DFT results

Q: What does WC give for NaPbTiBiO6 (F-43m)?
A: The atomic volume is 13 Å³ per atom.

Q: What does SCAN give for ZnInAsSe (R3m)?
A: The calculated VBM–CBM gap is 0.5 eV.